Within r2SCAN meta-GGA, CsBa2NpO6 (Pc) (without spin polarization) is found to have an enthalpy of formation of -2.84 eV atom⁻¹.